Computed values

HfNb₂CN₂ (110) surface (I4mm), thickness t = 4.4 Å
functional: r2SCAN
remark: doubtful
work function: 2.65 eV

Ti₂ZrMoC₄ (R3m), Sc_Zr center, site fraction 1/4
functional: r2SCAN
density of states within about 0.4 eV of the Fermi level: 0.240 states/eV per atom